Computed values

- PbMn4Se2Te3 in I-4m2: HSE calculated electronic band gap 1.20 eV